Calculated properties

crystal; space group; theory; result
monoclinic C12H17NS; P21; r²SCAN+rVV10; "energy above the convex hull 112 meV per atom; crystal binding energy relative to isolated atoms 4.61 eV atom⁻¹; mass per unit volume 1.28 g/cc"
tetragonal La2RhAgBi4; P-4m2; r²SCAN+rVV10; "position of the reflectivity dip 480 nm; reflectivity at the dip 42 %"